Computed values

Task: estimate the HSE06 result for ZnSnSSe [P2/m, no. 10] (remark: doubtful: it includes the strain energy of another functional's geometry).
Answer: formation energy -0.41 eV/atom